Simulation summary

compound  system  functional  remark  IR band intensity per simulation cell (electric field along the surface normal) [km/mol]
α-cristobalite SiO2(101) surface with 4.9 single silanol groups per nm²  band of the antisymmetric Mo-Cl stretch of Cl bonded to Mo (the higher in wavenumber of 2 such; one mode per cell) at the reacting site before the step O-MoCl4* + AlMe3 → O-MoMeCl3* + AlMe2Cl (earlier: MoCl5 binds at O-H and loses Cl as HCl), cell area 1.6 nm²  PBEsol  not checked against measurements  0.2